Crystal, Symmetry, System, Functional, ε(0)
rhombohedral SrAg2PbCl6, R-3, at 1.5 GPa, DFT-PBEsol, 10.4